Simulation summary

- CaScIn2 (space group P4/mmm): r²SCAN unscreened plasma energy of the conduction electrons 4.25 eV, smallest principal value of unscreened ħω_p 3.07 eV, lowest volume plasmon energy E_p 11.98 eV, solar absorptance α_s (opaque) 43 %, visible transmittance T_vis at a film thickness of 10 nm 22 %, width of the energy range where the principal components of Re ε differ in sign 0.00 eV
- Pd2Ba3As4 (space group C2/m): r2SCAN+rVV10 number of 4p electrons per arsenic atom in filled states 4.0, band center ε_4p − E_F of occupied As states -2.78 eV
- AlNi6Mo (space group P4/mmm): r²SCAN imaginary part of the interband dielectric function at 0.5 eV 48, imaginary part of the interband dielectric function at 0.75 eV 62, imaginary part of the interband dielectric function at 1 eV 51, imaginary part of the interband dielectric function at 1.25 eV 49, imaginary part of the interband dielectric function at 1.5 eV 52, imaginary part of the interband dielectric function at 2 eV 35
- Re3Se4Cl (space group P-1): r2SCAN+rVV10 rigidity modulus 22.6 GPa, Young's modulus 56.1 GPa, Poisson's ratio (μ) 0.24, mass per unit volume 8.49 g/cm³, bulk modulus −V(∂P/∂V) 30.4 GPa, universal anisotropy index A^U 3.2